Computed values

r²SCAN gives an O vacancy (charge +2) in amorphous oxide with a metal composition of In:Ga:Zn = 10:1:1 (remark: not checked against measurements; a learned potential made the glass; without the cell's charged background, about 0.2 eV higher per unit of positive charge; with the core hole its sign may differ; some sites aren't minima in HSE06; some sites include a lasting rearrangement of the glass) a site-averaged initial-state chemical shift of the O 1s binding energy (mean for neighbouring O atoms up to 4 Å from the defect, relative to their own defect-free values, 33 defect sites) of 0.15 eV, a minimum over 33 defect sites of the mean initial-state O 1s core-level binding-energy shift of O atoms within 4 Å of the defect, relative to the same atoms without the defect of -0.07 eV and an initial-state O 1s binding energy shift (averaged over O atoms within 4 Å of the defect, relative to the same atoms in the defect-free structure, maximum of 33 sites) of 0.41 eV. G0W0@ωB97X-D3(BJ)//ωB97X-D3(BJ) predicts that gaseous ZnEt(NHtBu) (name: (tert-butylamido)(ethyl)zinc) (remark: not checked against measurements) has a binding energy of occupied level 14, counted from the highest, with levels of like energy grouped of 14.9 eV, a binding energy of occupied level 15, counted from the highest, with levels of like energy grouped of 15.2 eV, a binding energy of occupied level 16, counted from the highest, with levels of like energy grouped of 15.6 eV, a binding energy of occupied level 17, counted from the highest, with levels of like energy grouped of 16.5 eV, a binding energy of occupied level 18, counted from the highest, with levels of like energy grouped of 16.5 eV and a binding energy of occupied level 19, counted from the highest, with levels of like energy grouped of 16.5 eV. r2SCAN+rVV10 gives the etch step (*Ge)2(*GeH)Si(OH) + HBr(g) → (*Ge)2SiBr(OH) + *GeH2 (HBr breaking the Si-Ge dimer bond) on Si0.5Ge0.5(100) surface with OH on the Si atom and H on the Ge atom of every dimer, on alternating sides of the dimer row (at the silicon atom that originally has one 1.66 Å Si-O bond and 2.39, 2.39 and 2.46 Å Si-Ge bonds, losing the 2.46 Å bond, 1.22 nm² per cell) (remark: one random arrangement of the alloy) a Δμ⊥ per cell (outward positive, post-step minus pre-step surface, any gas product gone) of -0.14 e Å. rev-vdW-DF2 gives an ordered monolayer of the alkyne C10H18 (R-C≡CH → RCC* + ½ H2, R = octyl) on bare Ag(111) (4.63 molecules per nm², 1 per cell) (remark: this kind of calculation missed its lab check) a SAM thickness (uncoated surface's top atom to molecules' top atom, H atoms excluded) of 10.4 angstrom. GGA-PBEsol gives the band of the Si-O stretch of OH bonded to Mo and Si (2 modes per cell) at the reacting site after the step O-H* + MoO2Cl2 → O-MoO2Cl* + HCl on 4H-SiC(0001) with 1 ML of OH atop the surface Si atoms (slab model with a cell area of 1.0 nm²) (remark: an idealized termination; the product may have lower forms) a bond length averaged over the stretching bonds of 1.688 angstrom. PBEsol ΔSCF on r2SCAN geometries gives a Hf atom (bonded to 4 O at 2.02 to 2.18 Å and 1 C at 2.34 Å; 1.8 Å from the defect's centre; 2.4 Å into the monoclinic HfO2(001) from the electrode's outer plane) at an O vacancy (2.1 Å into the monoclinic HfO2(001) from the electrode's outer plane) in a stack of metal-insulator-metal stack (monoclinic HfO2(001), TaC(001) electrodes) (remark: atoms' shifts narrowly missed their lab check; one small model of the interface; the stack has a lower, rebuilt form; atoms move off their sites; a final state screened by an electron from the metal, up to 1 eV under the poorly screened one; the oxide's binding energies are probably too high) a Hf 4f binding-energy shift from gaseous HfF4 (Fermi-level reference for the solid, vacuum-level reference for the gas) of -8.90 eV. r²SCAN predicts that an O atom (bonded to 2 In and 1 Zn; to 2 In and 1 Ga without the defect; 1.54 Å from the defect) at an O vacancy (charge +2; the missing O was bonded to 2 In and 1 Zn; nearest metals Zn at 1.9 Å, In at 1.9 Å, In at 2.3 Å, In at 3.1 Å and In at 3.2 Å) in amorphous oxide with a metal composition of In:Ga:Zn = 4:1:1 (remark: not checked against measurements; a learned potential made the glass; without the cell's charged background, about 0.2 eV higher per unit of positive charge; with the core hole its sign may differ) has an initial-state contribution to the O 1s binding energy shift from the average over O atoms in the defect-free film of -0.17 eV and a ΔEB(O 1s, initial state) with respect to the same site in the defect-free cell of 0.09 eV. RPBE//r2SCAN+rVV10 gives the etch step (*Ge)2(*GeH)Ge(NH2) + H2O(g) → (*Ge)2Ge(NH2)(OH) + *GeH2 (H2O breaking the Ge-Ge dimer bond) on H-terminated Ge(100)-(2×1) (one H per dimer atom) (lateral cell size: 1.28 nm²) (remark: not checked against measurements) an E_ads = E(surface + reactant) − E(surface) − E(reactant) of -0.07 eV and a reaction energy from separated reactants to product of 0.50 eV.